Relaxed structures from a DFT study of PH3 adsorbed on fluorinated hexagonal La2O3(0001), with 15.0 F per nm²

They can include metastable forms and reference structures, such as a clean host or a free molecule. Learned potentials proposed many of the starting structures, and made any amorphous part.

A slab (F18H3La36O45P), relaxed in r2SCAN+rVV10 with the first 45 atoms held:
103
Lattice="11.7859 0 0 -5.893 10.2069 0 0 0 28" pbc="T T F"
O 1.963 1.134 5
O 5.891 1.134 5
O 9.82 1.134 5
O -0.001 4.536 5
O 3.927 4.536 5
O 7.856 4.536 5
O -1.966 7.938 5
O 1.963 7.938 5
O 5.891 7.938 5
La -0.001 2.267 5.603
La 3.928 2.267 5.603
La 7.856 2.267 5.603
La -1.965 5.67 5.603
La 1.963 5.67 5.603
La 5.892 5.67 5.603
La -3.93 9.072 5.603
La -0.001 9.072 5.603
La 3.928 9.072 5.603
O 3.926 0 7.106
O 7.855 0 7.106
O 11.784 0 7.106
O 1.962 3.402 7.106
O 5.891 3.402 7.106
O 9.82 3.402 7.106
O -0.002 6.805 7.106
O 3.926 6.805 7.106
O 7.855 6.805 7.106
La 1.96 1.131 8.585
La 5.888 1.131 8.585
La 9.817 1.131 8.585
La -0.005 4.533 8.585
La 3.924 4.533 8.585
La 7.853 4.533 8.585
La -1.969 7.936 8.585
La 1.96 7.936 8.585
La 5.888 7.936 8.585
O -0.004 2.265 9.241
O 3.924 2.265 9.241
O 7.853 2.265 9.241
O -1.968 5.668 9.241
O 1.96 5.668 9.241
O 5.889 5.668 9.241
O -3.933 9.07 9.241
O -0.004 9.07 9.241
O 3.924 9.07 9.241
O 2.006 1.101 10.957
O -2.033 7.899 10.976
O 5.875 7.995 10.975
O 9.707 1.039 11.111
O 5.889 1.28 11.117
O 3.963 4.524 11.144
O 7.942 4.479 11.148
O -0.011 4.567 11.119
O 1.982 7.91 11.134
La 0.023 2.175 11.747
La 7.88 2.246 11.736
La 3.816 2.257 11.673
La 1.969 5.638 11.743
La -1.912 5.742 11.719
La 5.97 5.787 11.713
La 3.941 8.984 11.697
La -3.932 9.086 11.734
La -0.101 9.101 11.747
O 1.744 3.01 13.181
O -0.298 7.224 13.224
O 4.464 6.732 13.261
O -4.073 7.215 13.387
O -2.144 10.013 13.373
O -5.589 10.199 13.392
O -1.303 2.856 13.54
O 1.169 9.949 13.532
F 6.178 4.332 13.653
F 4.314 2.544 14.082
O 1.939 5.701 14.143
F -2.109 5.348 14.217
F 3.658 9.207 14.16
F 7.835 2.4 14.291
La 2.171 1.192 14.761
La 0.162 4.292 14.824
La -2.078 7.809 14.772
La 1.602 7.903 14.838
La 5.832 8.129 14.783
La 3.978 4.919 14.902
La 5.923 1.011 15.125
La 9.944 1.216 15.11
La 7.801 4.565 15.534
F -3.917 9.14 15.634
F 0.23 2.099 15.861
F 2.33 3.583 15.927
F 5.93 5.975 15.912
F -0.13 6.4 15.92
F -0.27 8.995 15.894
F 3.552 7.069 15.97
F 7.957 0.382 16.209
F 5.94 3.238 16.171
F 3.903 0.908 16.285
F 9.683 3.365 16.271
F 5.185 9.776 16.309
F -3.202 6.535 16.417
P 7.678 4.445 18.767
H 6.688 5.192 19.443
H 7.511 3.262 19.522
H 8.775 4.945 19.503

A slab (F18H3La36O45P), relaxed in r2SCAN+rVV10 with the first 45 atoms held:
103
Lattice="11.7859 0 0 -5.893 10.2069 0 0 0 28" pbc="T T F"
O 1.963 1.134 5
O 5.891 1.134 5
O 9.82 1.134 5
O -0.001 4.536 5
O 3.927 4.536 5
O 7.856 4.536 5
O -1.966 7.938 5
O 1.963 7.938 5
O 5.891 7.938 5
La -0.001 2.267 5.603
La 3.928 2.267 5.603
La 7.856 2.267 5.603
La -1.965 5.67 5.603
La 1.963 5.67 5.603
La 5.892 5.67 5.603
La -3.93 9.072 5.603
La -0.001 9.072 5.603
La 3.928 9.072 5.603
O 3.926 0 7.106
O 7.855 0 7.106
O 11.784 0 7.106
O 1.962 3.402 7.106
O 5.891 3.402 7.106
O 9.82 3.402 7.106
O -0.002 6.805 7.106
O 3.926 6.805 7.106
O 7.855 6.805 7.106
La 1.96 1.131 8.585
La 5.888 1.131 8.585
La 9.817 1.131 8.585
La -0.005 4.533 8.585
La 3.924 4.533 8.585
La 7.853 4.533 8.585
La -1.969 7.936 8.585
La 1.96 7.936 8.585
La 5.888 7.936 8.585
O -0.004 2.265 9.241
O 3.924 2.265 9.241
O 7.853 2.265 9.241
O -1.968 5.668 9.241
O 1.96 5.668 9.241
O 5.889 5.668 9.241
O -3.933 9.07 9.241
O -0.004 9.07 9.241
O 3.924 9.07 9.241
O 2.006 1.102 10.957
O -2.033 7.899 10.976
O 5.875 7.995 10.974
O 9.707 1.039 11.112
O 5.889 1.28 11.117
O 3.963 4.524 11.145
O 7.942 4.478 11.148
O -0.012 4.567 11.119
O 1.983 7.91 11.133
La 0.022 2.176 11.748
La 7.88 2.246 11.737
La 3.816 2.258 11.673
La 1.968 5.638 11.744
La -1.913 5.742 11.719
La 5.97 5.787 11.713
La 3.941 8.984 11.696
La -3.932 9.087 11.733
La -0.101 9.1 11.747
O 1.744 3.013 13.181
O -0.299 7.223 13.222
O 4.465 6.732 13.261
O -4.073 7.215 13.385
O -2.145 10.014 13.372
O -5.586 10.2 13.393
O -1.302 2.854 13.543
O 1.166 9.948 13.532
F 6.18 4.33 13.652
F 4.314 2.544 14.084
O 1.94 5.705 14.144
F -2.11 5.347 14.218
F 3.66 9.209 14.158
F 7.836 2.396 14.293
La 2.17 1.192 14.761
La 0.164 4.294 14.823
La -2.077 7.81 14.769
La 1.603 7.908 14.842
La 5.834 8.129 14.782
La 3.978 4.921 14.9
La 5.923 1.01 15.128
La 9.945 1.217 15.114
La 7.801 4.562 15.536
F -3.915 9.14 15.634
F 0.23 2.101 15.862
F 2.33 3.585 15.926
F 5.931 5.975 15.91
F -0.13 6.401 15.921
F -0.274 8.995 15.895
F 3.554 7.072 15.97
F 7.958 0.358 16.2
F 5.948 3.235 16.175
F 3.901 0.909 16.285
F 9.676 3.363 16.277
F 5.189 9.776 16.31
F -3.203 6.54 16.417
P 7.69 4.716 18.764
H 6.863 5.75 19.256
H -2.911 5.162 19.39
H 7.342 3.764 19.749

A slab (F18H3La36O45P), relaxed in r2SCAN+rVV10 with the first 45 atoms held:
103
Lattice="11.7859 0 0 -5.893 10.2069 0 0 0 28" pbc="T T F"
O 1.963 1.134 5
O 5.891 1.134 5
O 9.82 1.134 5
O -0.001 4.536 5
O 3.927 4.536 5
O 7.856 4.536 5
O -1.966 7.938 5
O 1.963 7.938 5
O 5.891 7.938 5
La -0.001 2.267 5.603
La 3.928 2.267 5.603
La 7.856 2.267 5.603
La -1.965 5.67 5.603
La 1.963 5.67 5.603
La 5.892 5.67 5.603
La -3.93 9.072 5.603
La -0.001 9.072 5.603
La 3.928 9.072 5.603
O 3.926 0 7.106
O 7.855 0 7.106
O 11.784 0 7.106
O 1.962 3.402 7.106
O 5.891 3.402 7.106
O 9.82 3.402 7.106
O -0.002 6.805 7.106
O 3.926 6.805 7.106
O 7.855 6.805 7.106
La 1.96 1.131 8.585
La 5.888 1.131 8.585
La 9.817 1.131 8.585
La -0.005 4.533 8.585
La 3.924 4.533 8.585
La 7.853 4.533 8.585
La -1.969 7.936 8.585
La 1.96 7.936 8.585
La 5.888 7.936 8.585
O -0.004 2.265 9.241
O 3.924 2.265 9.241
O 7.853 2.265 9.241
O -1.968 5.668 9.241
O 1.96 5.668 9.241
O 5.889 5.668 9.241
O -3.933 9.07 9.241
O -0.004 9.07 9.241
O 3.924 9.07 9.241
O 2.006 1.101 10.957
O -2.033 7.899 10.976
O 5.875 7.995 10.974
O 9.707 1.039 11.111
O 5.889 1.28 11.117
O 3.963 4.524 11.144
O 7.942 4.478 11.148
O -0.012 4.567 11.119
O 1.982 7.91 11.133
La 0.023 2.175 11.747
La 7.88 2.246 11.736
La 3.816 2.257 11.673
La 1.968 5.638 11.744
La -1.913 5.742 11.719
La 5.97 5.787 11.713
La 3.941 8.983 11.696
La -3.932 9.086 11.734
La -0.101 9.1 11.747
O 1.744 3.011 13.18
O -0.298 7.223 13.224
O 4.465 6.732 13.261
O -4.073 7.215 13.386
O -2.145 10.013 13.372
O -5.588 10.2 13.392
O -1.303 2.855 13.541
O 1.168 9.948 13.532
F 6.18 4.332 13.653
F 4.314 2.544 14.083
O 1.94 5.702 14.144
F -2.11 5.347 14.218
F 3.659 9.208 14.159
F 7.836 2.398 14.292
La 2.171 1.192 14.761
La 0.163 4.293 14.823
La -2.077 7.809 14.772
La 1.602 7.905 14.841
La 5.833 8.129 14.782
La 3.979 4.92 14.902
La 5.923 1.011 15.127
La 9.945 1.216 15.111
La 7.801 4.563 15.536
F -3.916 9.14 15.634
F 0.23 2.1 15.861
F 2.33 3.583 15.926
F 5.931 5.975 15.912
F -0.13 6.4 15.921
F -0.272 8.995 15.895
F 3.553 7.07 15.97
F 7.958 0.37 16.204
F 5.943 3.237 16.173
F 3.902 0.908 16.285
F 9.68 3.363 16.274
F 5.187 9.776 16.309
F -3.201 6.537 16.418
P 7.696 4.563 18.77
H 8.854 5.007 19.445
H 6.806 5.471 19.386
H 7.42 3.478 19.632

A slab (F18H3La36O45P), relaxed in r2SCAN+rVV10 with the first 45 atoms held:
103
Lattice="11.7859 0 0 -5.893 10.2069 0 0 0 28" pbc="T T F"
O 1.963 1.134 5
O 5.891 1.134 5
O 9.82 1.134 5
O -0.001 4.536 5
O 3.927 4.536 5
O 7.856 4.536 5
O -1.966 7.938 5
O 1.963 7.938 5
O 5.891 7.938 5
La -0.001 2.267 5.603
La 3.928 2.267 5.603
La 7.856 2.267 5.603
La -1.965 5.67 5.603
La 1.963 5.67 5.603
La 5.892 5.67 5.603
La -3.93 9.072 5.603
La -0.001 9.072 5.603
La 3.928 9.072 5.603
O 3.926 0 7.106
O 7.855 0 7.106
O 11.784 0 7.106
O 1.962 3.402 7.106
O 5.891 3.402 7.106
O 9.82 3.402 7.106
O -0.002 6.805 7.106
O 3.926 6.805 7.106
O 7.855 6.805 7.106
La 1.96 1.131 8.585
La 5.888 1.131 8.585
La 9.817 1.131 8.585
La -0.005 4.533 8.585
La 3.924 4.533 8.585
La 7.853 4.533 8.585
La -1.969 7.936 8.585
La 1.96 7.936 8.585
La 5.888 7.936 8.585
O -0.004 2.265 9.241
O 3.924 2.265 9.241
O 7.853 2.265 9.241
O -1.968 5.668 9.241
O 1.96 5.668 9.241
O 5.889 5.668 9.241
O -3.933 9.07 9.241
O -0.004 9.07 9.241
O 3.924 9.07 9.241
O 2.006 1.099 10.961
O -2.034 7.9 10.975
O 5.88 7.993 10.974
O 9.712 1.043 11.11
O 5.885 1.279 11.113
O 3.956 4.524 11.134
O -0.008 4.569 11.118
O 1.983 7.911 11.133
O 7.944 4.474 11.155
La 7.874 2.238 11.724
La 3.813 2.263 11.681
La -1.908 5.746 11.711
La 5.963 5.784 11.707
La 3.944 8.982 11.688
La -3.93 9.084 11.736
La -0.104 9.1 11.747
La 0.027 2.181 11.754
La 1.971 5.64 11.757
O 1.755 3.03 13.163
O 4.444 6.727 13.238
O -0.282 7.232 13.217
O -4.072 7.162 13.398
O -2.158 10.005 13.373
O -5.562 10.193 13.389
O 1.141 9.944 13.548
O -1.273 2.849 13.579
F 6.141 4.306 13.634
F 4.322 2.54 14.104
F 3.661 9.251 14.129
F -2.066 5.341 14.188
O 1.944 5.712 14.188
F 7.839 2.381 14.267
La 2.166 1.178 14.761
La -2.07 7.806 14.777
La 1.607 7.938 14.844
La 5.823 8.132 14.774
La 0.183 4.29 14.852
La 3.961 4.934 14.93
La 9.943 1.227 15.146
La 5.926 1.016 15.154
La 7.807 4.592 15.421
F -3.917 9.118 15.634
F 0.224 2.108 15.897
F 2.366 3.488 15.877
F 5.941 5.961 15.899
F -0.205 6.418 15.896
F 3.655 7.183 15.9
F -0.272 8.996 15.914
F 7.962 0.29 16.19
F 6.058 3.228 16.215
F 3.899 0.884 16.286
F 9.598 3.368 16.295
F 5.206 9.784 16.304
F -3.188 6.484 16.409
P 1.838 6.068 18.098
H 1.532 7.454 18.068
H 0.739 5.75 18.934
H 2.762 6.203 19.165
